Computed values

compound & symmetry & system & method & remark & formation energy [eV] \\
\hline
beta-P$_2$W & - & neutral vacancy on the P sublattice (5-fold site), 36-atom cell, W-rich & DFT (PBE) & doubtful: it includes the strain energy of another functional's geometry & 2.5 \\
tetragonal Hf$_2$O$_8$TiZr & No. 82 & neutral Ti interstitial, 24-atom cell, from the pure elements & DFT (PBEsol) & - & 1.2 \\
MgH2MoO5 & P-1 & neutral Mo vacancy, 36-atom cell, from the pure elements & DFT (PBE) & - & 11.0 \\
Ga2Te2S & Cc & neutral Ga vacancy (next to 2 S and 2 Te), 40-atom cell, from the pure elements & DFT-LDA & doubtful: it includes the strain energy of another functional's geometry & 2.4 \\
Cd2Zn4S3Te3 & Cm & neutral Cd vacancy (next to 2 S and 2 Te), 36-atom cell, from the pure elements & DFT (PBE) & - & 1.8 \\
3R-CaSi$_2$ & - & neutral vacancy on the Ca sublattice, 48-atom cell, Si-rich & r2SCAN meta-GGA & - & 1.2 \\
hexagonal Re$_2$Zr & No. 194 & neutral vacancy on the Re sublattice (site 1 of 2), 36-atom cell, Zr-rich & DFT (PBE) & - & 2.2 \\
Sn3SSeTe & P3m1 & neutral Sn vacancy (next to 3 S and 3 Se), 24-atom cell, from the pure elements & WC & - & 1.2 \\
orthorhombic LiMg & No. 38 & neutral vacancy on the Mg sublattice, under -1.5% of biaxial strain in the (10-10) plane, 32-atom cell, Li-rich & MACE-MPA-0 (machine-learned potential) & - & 0.8 \\
MgAl3B8 & Pmmm & neutral Al vacancy (site 2 of 2), 48-atom cell, from the pure elements & PET-OMat-S (machine-learned potential) & - & 0.5 \\
trigonal AlN$_3$ScY & No. 156 & neutral vacancy on the N sublattice (next to 3 Sc and 3 Y), 24-atom cell, from the pure elements & DFT-LDA & doubtful: it includes the strain energy of another functional's geometry & 4.6 \\
monoclinic IrNi$_5$Pt$_2$Si$_8$ & No. 6 & neutral vacancy on the Pt sublattice (next to 1 Ir, 2 Ni, 1 Pt and 6 Si), 32-atom cell, from the pure elements & SevenNet-l3i5 (machine-learned potential) & - & 1.9 \\
monoclinic Pb$_4$SnTe$_5$ & No. 12 & neutral Sn antisite on the Pb site (site 1 of 2), 30-atom cell, from the pure elements & DFT-LDA & doubtful: it includes the strain energy of another functional's geometry & 0.2 \\
Cd3ZnTe4 & P-43m & neutral Te vacancy, 32-atom cell, from the pure elements & PET-OMAD-S (machine-learned potential) & - & 2.4 \\
trigonal C$_5$GeSi$_6$ & No. 157 & neutral H at an interstitial site, 36-atom cell, from the pure elements & MACE-MPA-0+D3(BJ) (machine-learned potential) & - & 1.0 \\
tetragonal Ga$_3$P$_2$Sb & No. 119 & neutral Ga antisite on the P site, 30-atom cell, from the pure elements & PBE+D3 & doubtful: it includes the strain energy of another functional's geometry & 1.8 \\
hexagonal C$_2$SiTa & No. 186 & neutral Si antisite on the C site (next to 1 Si and 3 Ta), 32-atom cell, from the pure elements & DFT (PBEsol) & - & 2.4 \\
trigonal As$_2$GaIn$_2$Sb & No. 156 & neutral vacancy on the Sb sublattice (next to 3 Ga and 1 In), 36-atom cell, from the pure elements & DFT (PBE) & - & 2.1 \\
ReAg2Cl6 & R-3 & neutral Ag vacancy, 36-atom cell, from the pure elements & DFT (PBEsol) & doubtful: it includes the strain energy of another functional's geometry & 0.2 \\
monoclinic ordered Ge$_{0.3}$Si$_{0.7}$ & No. 5 & neutral vacancy on the Si sublattice (site 3 of 4), 30-atom cell, Ge-rich & PET-OMat-S (machine-learned potential) & - & 3.2 \\
trigonal C$_6$Si$_5$Sn & No. 157 & neutral vacancy on the C sublattice (site 2 of 3), 36-atom cell, from the pure elements & DFT (PBE) & - & 3.5 \\
orthorhombic MoSSe$_3$W & No. 31 & neutral vacancy on the Se sublattice (site 3 of 3), 24-atom cell, from the pure elements & vdW-DF-cx & doubtful: it includes the strain energy of another functional's geometry & 3.5 \\
Ti3Zn3N & Fd-3m & neutral Zn vacancy (6-fold site), 28-atom cell, from the pure elements & PET-MAD-S 1.6 (machine-learned potential) & - & 1.5 \\
rhombohedral Al$_2$C$_3$Zr$_5$ & No. 166 & neutral vacancy on the Al sublattice, 30-atom cell, from the pure elements & PET-OMat-S (machine-learned potential) & - & 2.2 \\